Task: estimate the GGA-PBEsol result for Co substituting for Al at the (211) twin boundary in θ-CuAl2 (1.36 solute atoms per nm²) (remark: not checked against measurements; may include another fault beside the boundary).
Answer: segregation energy relative to the equivalent site in bulk CuAl2 (negative if bound), most stable site -0.90 eV